{"formula": "gallium nitride (GaN)", "case": "W interstitial, charge +1, spin 1/2, about Cs symmetry, nucleus: Ga with 4 N at 1.88 to 1.96 Å, 3.51 Å from the atom with the most spin", "xc": "DD-PBE0 on HSE06 geometries", "remark": "the isotropic part lacks core polarization", "isotropic hf interaction constant a of ⁶⁹Ga [MHz]": 58.9, "⁶⁹Ga anisotropic hyperfine parameter b (A∥ = a + 2b) [MHz]": 2.84}